the reaction between surface-bound MoF2 and one hydrogen adatom that leaves MoF and HF adsorbed on the Si-terminated (10-11) face of hexagonal MoSi2 was studied in RPBE//rev-vdW-DF2 (remark: the saddle is only one stage's, and another may be higher; DFT didn't follow the whole path), where its activation barrier with respect to the separately adsorbed reactants equals 0.91 eV. the surface reaction (CH3)3CNH2(ads) + O(ads) → CH3C(CH2)(CH3)NH2(ads) + OH(ads) on Ru(0001) was studied in RPBE//rev-vdW-DF2, where its activation barrier with respect to the separately adsorbed reactants equals 1.68 eV.